Calculated properties

Compound, Space group, System, Method, Cell volume per atom [Å^3/atom]
CdMg2O3, P4/nmm, -, PBEsol, 11
Hg4Se3S, Amm2, -4.5% strain applied along the [010] axis, r²SCAN, 30
TiZrHf2N4, Pmmm, -, MACE-MPA-0 (machine-learned potential), 11
LaNiPdAs2, I-4m2, -, rMS-RPBEl, 18
MgScCu4, F-43m, -, PET-OMat-S (machine-learned potential), 15
Sn4NiPd, P4/mmm, -, PBEsol, 21
NiCaS2, Cmcm, -, PBEsol, 19
LiScBaSSe2, Cmcm, ε_biax = -1% in the (100) plane, PET-MAD-S 1.6 (machine-learned potential), 23
Sr3Ca2BaF6, C2/m, -, PBEsol, 24
Ga3AlPd4Y2, Amm2, -, r²SCAN, 18
PdAl, P213, -, optB88-vdW, 15
AuIr2Y3, P4/mmm, -, r2SCAN+D3(BJ)-ATM, 21